Calculated properties

Q: What does ωB97M-V//r2SCAN+rVV10 give for MoOCl4 adsorbed on amorphous SiO2 with 4.1 OH per nm² (1.45 nm² cell) (remark: not checked against measurements; one patch of a glass that a learned potential made; the slab has a lower form)?
A: The molecular adsorption energy, E(surface + molecule) − E(surface) − E(molecule) is -0.99 eV.